r2SCAN+rVV10 run on elpasolite Cs2NaLaBr6 in Fm-3m finished: density = 4.00 g/cm³, energy above competing phases = 24 meV/atom, cohesive energy = 3.69 eV/atom; vs lab value: Cs2NaLaBr6 (phase not stated): density = 3.9 g/cm³ (Ce-doped)
r2SCAN run on Ca2HfO4 in Pbam, #55 finished: density = 5.84 g/cm³, energy above competing phases = 3 meV/atom, cohesive energy = 6.65 eV/atom
r2SCAN+rVV10 run on Cu2ZnSiSeS3 in Pc, #7 finished: density = 4.45 g/cm³, energy above competing phases = 11 meV/atom, cohesive energy = 3.95 eV/atom
r2SCAN run on Y2ScN3 in P-3m1, #164 finished: density = 5.40 g/cm³, energy above competing phases = 52 meV/atom, cohesive energy = 6.42 eV/atom
r2SCAN+rVV10 run on CuGeAsTe in R3m, #160 finished: density = 5.80 g/cm³, energy above competing phases = 49 meV/atom, cohesive energy = 3.47 eV/atom, states at Fermi level = 0.25 per eV per atom
r2SCAN+rVV10 run on Zr2InC MAX phase finished: density = 7.04 g/cm³, energy above competing phases = -32 meV/atom, cohesive energy = 6.43 eV/atom, states at Fermi level = 0.26 per eV per atom; vs lab value: density = 7.1 g/cm³
r2SCAN run on BaPtCuAl5 in Imm2, #44 finished: density = 5.71 g/cm³, energy above competing phases = 2 meV/atom, cohesive energy = 4.28 eV/atom, states at Fermi level = 0.28 per eV per atom
r2SCAN run on LuZr5Ge4 in Amm2, #38 finished: density = 7.68 g/cm³, energy above competing phases = 36 meV/atom, cohesive energy = 5.69 eV/atom, states at Fermi level = 0.73 per eV per atom
r2SCAN+U run on ZnNiGeO4 in P4_122, #91 finished: density = 6.06 g/cm³, energy above competing phases = -27 meV/atom
r2SCAN+rVV10 run on PtSbTe in P2_13, #198 finished: density = 10.40 g/cm³, energy above competing phases = 49 meV/atom, cohesive energy = 4.24 eV/atom, states at Fermi level = 0.43 per eV per atom
r2SCAN run on Zr4ZnO2 in Cmcm, #63 finished: density = 7.09 g/cm³, energy above competing phases = 82 meV/atom, cohesive energy = 5.96 eV/atom, states at Fermi level = 0.40 per eV per atom
r2SCAN+rVV10 run on Al2TeSe2 in I4_1md, #109 finished: density = 4.00 g/cm³, energy above competing phases = -15 meV/atom, cohesive energy = 3.93 eV/atom
r2SCAN run on MnFeAl2 in Pmmm, #47 finished: density = 5.17 g/cm³, energy above competing phases = 29 meV/atom, cohesive energy = 4.04 eV/atom, states at Fermi level = 0.40 per eV per atom
LDA run on Ti6Ge5 in Ibam, #72 finished: density = 6.52 g/cm³, energy above competing phases = 12 meV/atom, states at Fermi level = 0.89 per eV per atom
r2SCAN+rVV10 run on MgSnBi2 in I-42d finished: density = 6.27 g/cm³, energy above competing phases = 99 meV/atom, cohesive energy = 2.62 eV/atom, states at Fermi level = 0.00 per eV per atom
r2SCAN+U+rVV10 run on ZrMoO4 in I41/amd finished: density = 6.64 g/cm³, energy above competing phases = 31 meV/atom